DFT results

| crystal | space group | theory | dS/dΩ of the strongest Raman line with ω > 50 cm⁻¹ (HSE06) [10⁻⁹ per cm and steradian] | HSE06 Raman efficiency summed over all non-longitudinal modes above 50 cm⁻¹ [10⁻⁹ per cm and steradian] | integrated intensity of the strongest Raman mode normalized to the total spectral area, calculated with HSE06 [%] | highest Γ-point phonon frequency without LO–TO splitting (HSE06) [cm-1] |
|---|---|---|---|---|---|---|
| BaGdO2F | Imma | HSE06 | 63.8 | 258.9 | 25 | 609 |
| BiHgO2Cl | No. 11 | HSE06+D3 | 358.3 | 1750.4 | 20 | 564 |